First-principles data

HSE06 gives V_O near the Si2N2O/Si(001) interface (1.8 Å into the amorphous Si2N2O from interface 2, at a site bonded to 2 Si) (remark: one site in one model; the defect moves or rebonds away from this site; its rebonding leaves an atom further out short of a bond; this method missed its lab check) an isotropic Si-29 hyperfine coupling of the atom with the most spin (charge state +1) of -280.0 MHz.
HSE06 gives an O vacancy–F complex in the interface region of SiO2 on Si(001), model no. 3 (0.3 Å into the Si from interface 1) (remark: one site in one model; this method missed its lab check) an isotropic Si-29 hyperfine coupling of the atom with the most spin (charge state 0) of -358.1 MHz.